First-principles data

| crystal | symmetry | theory | result |
|---|---|---|---|
| Li4Co7O14 | C2/m | r2SCAN+U | largest local moment 1.03 Bohr magnetons; spontaneous magnetization 0.00 T; magnetic energy difference ΔE = E_other − E_FM (lowest-energy other order) -17 meV per magnetic atom |
| Pb1 Rh1 | P63/mmc | DFT-r2SCAN | net magnetization 0.00 μ_B/atom |